First-principles data

[r2SCAN+U] CaMo2O4 (Fd-3m), (211) surface plane (remark: may be polar): surface energy = 1.6 J/m²